First-principles data

Crystal; System; Theory; Remark; log10 of the ratio of the uptake rate on Ru(0001) to that on HfO2 at 150 °C; log10 of the ratio of the uptake rate on Ru(0001) to that on HfO2 at 250 °C
clean Ru(0001) vs. amorphous HfO2 with 6.7 OH/nm²; "initial uptake of bis(ethylcyclopentadienyl)ruthenium after the inhibitor butylphosphonic acid (100 Pa; a full layer wherever it stays), precursor partial pressure 10 Pa"; transition-state theory on optB88-vdW//r2SCAN+rVV10 (no better than guessing on published processes); "r2SCAN+rVV10 missed its lab check on sticking probabilities; first steps on ideal surfaces, not a film's selectivity; one patch of a glass that a learned potential made; this approach missed its lab check on selectivity; uptake on HfO2 is rough; uptake on Ru(0001) may be too low"; -56.4; -45.6